Formula; Space group; Case; Functional; Remark; Result; observed
NbO₁₃SbTi₄; P2/m, monoclinic; -; r²SCAN+U; -; bulk modulus K 181 GPa; -
B₂BaFHO₈Si₂; P1, triclinic; -; HSE; -; calculated min. direct gap 6.08 eV; -
TaNbO5; Cm; (110) surface; r²SCAN+rVV10; -; surface energy γ 0.94 J m⁻²; -
tantalum niobium sulfide TaNb₄S₄; I4/m, tetragonal; (120) surface; r²SCAN; perhaps lowered by a distortion; surface energy γ 1.01 J m⁻²; -
cobalt tungsten nitride Co₃WN₄; Pmn2₁, orthorhombic; (210) surface; PET-MAD, on structures that it relaxed and DFT didn't; on (210), with the saddle 0.21 eV below the gas; dissociative adsorption barrier of gas-phase NH₃ (MLIP, on MLIP-relaxed structures) 0.00 eV; -
actinium oxide AcO; F4̄3m, cubic; -; r²SCAN+rVV10; -; "ρ_calc 7.99 g/cc; energy above the convex hull of competing phases 212 meV per atom; atomization energy per atom 6.18 eV atom⁻¹"; -
zirconium molybdenum oxide ZrMo₂O₈; C2, monoclinic; -; r²SCAN+rVV10; -; "modulus of rigidity 50 GPa; elastic modulus 123 GPa"; -
lead bismuth telluride Pb₇BiTe₈; Fm3̄m, cubic; H interstitial; r²SCAN; -; "E_b of one added H atom -0.53 eV; ΔV on adding one H atom 17.3 Å^3; change in total magnetization of the cell upon insertion of one H atom 0.00 μB"; -
niobium tungsten boride NbW₂B; P4₂/n, tetragonal; (210) surface; r²SCAN; -; E_vac − E_F 3.80 eV; -
tantalum gold carbide Ta₃Au₂C₂; R3̄m, rhombohedral; (0001) surface, slab: large; RPBE; -; CO adsorption energy (RPBE) -0.43 eV; -
lutetium fluoride LuF₃; Pnma, orthorhombic; -; r²SCAN; -; enthalpy of formation -4.39 eV atom⁻¹; formation enthalpy -1701 kJ/mol (298 K)
tantalum oxide Ta₁₃O₃₃; C2/m, monoclinic; -; r²SCAN; -; enthalpy of formation -3.03 eV atom⁻¹; -